According to HSE06 ΔSCF, an Al atom (bonded to 1 H at 1.66 Å and 5 O at 1.80 to 2.01 Å; bonded to the added H; 3.6 Å into the amorphous Al2O3 from the interface at the N face (000-1) of GaN) at interstitial H (charge -1; 3.2 Å into the amorphous Al2O3 from the interface at the N face (000-1) of GaN) in a stack of (0001) GaN capped with Al2O3 (remark: atoms' shifts narrowly missed their lab check; one small model of the interface; the glass has partly ordered; includes a wider rearrangement of the stack; the frozen core made Al's shifts 12% off in test molecules) has a core-level Al 2p binding-energy shift (relative to the mean line inside the amorphous Al2O3 without the defect) of -1.14 eV.
According to r2SCAN+rVV10, Br-substituted β-Si3N4(0001) (rearranged, initially clean, 4.0 N replaced per nm², 3 Br per replaced N) (1.50 nm² cell) (remark: a rebuilt layer, which a real surface needn't reach) has a mean Bader charge before the modification (surface Si bonded to 1 Br of the added atoms) of 3.14 e, a mean Bader charge after the modification (surface Si bonded to 1 Br of the added atoms) of 3.10 e, a mean length of the intact back bonds to N before the modification (surface Si bonded to 1 Br of the added atoms) of 1.766 Å and a mean length of the intact back bonds to N after the modification (surface Si bonded to 1 Br of the added atoms) of 1.720 Å.